First-principles data

At the r2SCAN meta-GGA level, Ca3Ir2Ge4 [C2/m] shows a colour CIELAB (L*) of 72, a colour CIELAB (a*) of -2, a colour CIELAB (b*) of 1 and a colour CIELAB (C*) of 2.
At the r²SCAN+rVV10 level, Rb2Ag2SrCl6 [C2/m] shows an energy above hull of 76 meV/atom, a cohesive energy of 3.43 eV/atom and a density of 3.40 g/cm³.
According to r2SCAN meta-GGA, beta-BBO (barium metaborate) has an electrons per atom (filled shells, Ba 5p) of 5.9, a band centre from the valence band top (filled shells, Ba 5p) of -9.99 eV, an electrons per atom (filled shells, B 2p) of 1.1, a band centre from the valence band top (filled shells, B 2p) of -4.73 eV, an electrons per atom (filled shells, O 2p) of 5.0 and a band centre from the valence band top (filled shells, O 2p) of -2.71 eV.
According to r2SCAN meta-GGA, Fe3CoP2 [Pmc21] has a mean Bader basin volume (Fe) of 9.7 Å³, a mean Bader basin volume (Co) of 10.2 Å³ and a mean Bader basin volume (P) of 13.1 Å³.